Simulation summary

r²SCAN + spin-orbit coupling predicts that NH4CaCl3 [Pmc21, orthorhombic] has a valence spin splitting of 5 meV, a valence spin splitting coefficient α of 0.07 eV Å and a conduction spin splitting of 0.00 meV. r²SCAN + spin-orbit coupling predicts that C4H12B10O4 [P-1, triclinic] has a valence spin splitting of 0.00 meV, a valence spin splitting coefficient α of 0.00 eV Å, a conduction spin splitting of 0.00 meV and a conduction spin splitting coefficient α of 0.00 eV Å. r²SCAN + spin-orbit coupling gives NaClO2·3H2O [P-1, triclinic] a valence spin splitting of 0.00 meV, a valence spin splitting coefficient α of 0.00 eV Å, a conduction spin splitting of 0.00 meV and a conduction spin splitting coefficient α of 0.00 eV Å. r²SCAN + spin-orbit coupling gives In(SH)Se [Cmc21, orthorhombic] a valence spin splitting of 0.00 meV, a conduction spin splitting of 0.00 meV and a conduction spin splitting coefficient α of 0.21 eV Å. r²SCAN + spin-orbit coupling gives CsCdP [P4/nmm] a valence spin splitting of 0.00 meV, a valence spin splitting coefficient α of 0.00 eV Å, a conduction spin splitting of 0.00 meV and a conduction spin splitting coefficient α of 0.00 eV Å. r²SCAN + spin-orbit coupling predicts that C8H5NOS2 [Pna21, orthorhombic] has a valence spin splitting of 0.00 meV and a conduction spin splitting of 0.00 meV. r²SCAN + spin-orbit coupling gives Na2LiAlH6 [R-3, rhombohedral] a valence spin splitting of 0.00 meV, a valence spin splitting coefficient α of 0.00 eV Å, a conduction spin splitting of 0.00 meV and a conduction spin splitting coefficient α of 0.00 eV Å. r²SCAN + spin-orbit coupling gives C12H13N5O2S [P-1, triclinic] a valence spin splitting of 0.00 meV, a valence spin splitting coefficient α of 0.00 eV Å, a conduction spin splitting of 0.00 meV and a conduction spin splitting coefficient α of 0.00 eV Å. r²SCAN + spin-orbit coupling gives LiYMg2S4 [P2/m] a valence spin splitting of 0.00 meV, a valence spin splitting coefficient α of 0.00 eV Å, a conduction spin splitting of 0.00 meV and a conduction spin splitting coefficient α of 0.00 eV Å. r²SCAN + spin-orbit coupling predicts that Rb2KLuBr6 [Fm-3m, cubic] has a valence spin splitting of 0.00 meV, a valence spin splitting coefficient α of 0.00 eV Å, a conduction spin splitting of 0.00 meV and a conduction spin splitting coefficient α of 0.00 eV Å. r²SCAN + spin-orbit coupling gives FrBeF3 [Pnma, orthorhombic] a valence spin splitting of 0.00 meV, a valence spin splitting coefficient α of 0.00 eV Å, a conduction spin splitting of 0.00 meV and a conduction spin splitting coefficient α of 0.00 eV Å. r²SCAN + spin-orbit coupling predicts that high-temperature monoclinic bismuth orthophosphate has a valence spin splitting of 0.00 meV, a valence spin splitting coefficient α of 0.00 eV Å, a conduction spin splitting of 0.00 meV and a conduction spin splitting coefficient α of 0.00 eV Å. r²SCAN + spin-orbit coupling predicts that silicon(IV) sulfide [I212121, orthorhombic] has a valence spin splitting of 7 meV and a conduction spin splitting of 0.00 meV. r²SCAN + spin-orbit coupling predicts that C15H9NO6 [P-1, triclinic] has a valence spin splitting of 0.00 meV, a valence spin splitting coefficient α of 0.00 eV Å, a conduction spin splitting of 0.00 meV and a conduction spin splitting coefficient α of 0.00 eV Å. r²SCAN + spin-orbit coupling predicts that C10H6Cl2N2S2 [P-1, triclinic] has a valence spin splitting of 0.00 meV, a valence spin splitting coefficient α of 0.00 eV Å, a conduction spin splitting of 0.00 meV and a conduction spin splitting coefficient α of 0.00 eV Å. r²SCAN + spin-orbit coupling gives BaBr4 [P-1, triclinic] a valence spin splitting of 0.00 meV, a valence spin splitting coefficient α of 0.00 eV Å, a conduction spin splitting of 0.00 meV and a conduction spin splitting coefficient α of 0.00 eV Å. r²SCAN + spin-orbit coupling gives Rb2BiInTe4 [I-42m, tetragonal] a valence spin splitting of 2 meV and a conduction spin splitting of 300 meV. r²SCAN + spin-orbit coupling predicts that SrGeV2O8 [P-3] has a valence spin splitting of 0.00 meV, a valence spin splitting coefficient α of 0.00 eV Å, a conduction spin splitting of 0.00 meV and a conduction spin splitting coefficient α of 0.00 eV Å. r²SCAN + spin-orbit coupling predicts that CaAu2(SO4)4 [C2/m] has a valence spin splitting of 0.00 meV, a valence spin splitting coefficient α of 0.00 eV Å, a conduction spin splitting of 0.00 meV and a conduction spin splitting coefficient α of 0.00 eV Å. r²SCAN + spin-orbit coupling predicts that BaZrSe3 [Pnma] has a valence spin splitting of 0.00 meV, a valence spin splitting coefficient α of 0.00 eV Å, a conduction spin splitting of 0.00 meV and a conduction spin splitting coefficient α of 0.00 eV Å. r²SCAN + spin-orbit coupling gives C6H8Cl2N2Pt [P2/c, monoclinic] a valence spin splitting of 0.00 meV, a valence spin splitting coefficient α of 0.00 eV Å, a conduction spin splitting of 0.00 meV and a conduction spin splitting coefficient α of 0.00 eV Å. r²SCAN + spin-orbit coupling gives LaTa2O5N [P21, monoclinic] a valence spin splitting of 0.00 meV, a conduction spin splitting of 0.00 meV and a conduction spin splitting coefficient α of 0.07 eV Å. r²SCAN + spin-orbit coupling predicts that Cs3Cd2Cl4F3 [Imm2] has a valence spin splitting of 0.00 meV and a conduction spin splitting of 0.00 meV. r²SCAN + spin-orbit coupling predicts that Fr2NaAl3F12 [R-3m, rhombohedral] has a valence spin splitting of 0.00 meV, a valence spin splitting coefficient α of 0.00 eV Å, a conduction spin splitting of 0.00 meV and a conduction spin splitting coefficient α of 0.00 eV Å. r²SCAN + spin-orbit coupling predicts that La9AlGe3S21 [R3] has a valence spin splitting of 0.00 meV and a conduction spin splitting of 1 meV. r²SCAN + spin-orbit coupling gives Cs2SrCaSb2 [P-4m2, tetragonal] a valence spin splitting of 0.00 meV and a conduction spin splitting of 0.00 meV. r²SCAN + spin-orbit coupling predicts that ordered Ba0.5Ca0.5I2 [P2/m, monoclinic] has a valence spin splitting of 0.00 meV, a valence spin splitting coefficient α of 0.00 eV Å, a conduction spin splitting of 0.00 meV and a conduction spin splitting coefficient α of 0.00 eV Å. r²SCAN + spin-orbit coupling predicts that LiPb2IO6 [C2/m, monoclinic] has a valence spin splitting of 0.00 meV, a valence spin splitting coefficient α of 0.00 eV Å, a conduction spin splitting of 0.00 meV and a conduction spin splitting coefficient α of 0.00 eV Å. r²SCAN + spin-orbit coupling gives RbBiSeS [R3m, rhombohedral] a valence spin splitting of 81 meV, a conduction spin splitting of 0.00 meV and a conduction spin splitting coefficient α of 0.06 eV Å. r²SCAN + spin-orbit coupling gives SrMg2(AsO4)2 [P-1, triclinic] a valence spin splitting of 0.00 meV, a valence spin splitting coefficient α of 0.00 eV Å, a conduction spin splitting of 0.00 meV and a conduction spin splitting coefficient α of 0.00 eV Å. r²SCAN + spin-orbit coupling gives Cs3O(NO2) [I4cm, tetragonal] a valence spin splitting of 14 meV and a conduction spin splitting of 0.00 meV. r²SCAN + spin-orbit coupling predicts that Li6NIBr2 [C2/m, monoclinic] has a valence spin splitting of 0.00 meV, a valence spin splitting coefficient α of 0.00 eV Å, a conduction spin splitting of 0.00 meV and a conduction spin splitting coefficient α of 0.00 eV Å.